crystal, symmetry, case, theory, result
ZnAl2Te4, Pmn21, -, derived from a search for surface states (r2SCAN), surface band gap as a percentage of the bulk gap at the semi-local level 100 %
Li3Sr2Bi, R-3m, (10-11) surface, r2SCAN+rVV10, workfunction 2.60 eV
SnRu3Zr4La(001) slab, P4/nmm, -, PBEsol, workfunction 2.71 eV
Os3AsP5(210) slab, Pmn21, -, r2SCAN+rVV10, specific surface energy 2.18 J/m^2